{"compound": "ordered In0.5Ga0.5S0.5Se0.5", "space_group": "R3m", "system": "+0.8% biaxial strain in the (0001) plane", "method": "r²SCAN0", "calculated band gap [eV]": 2.3}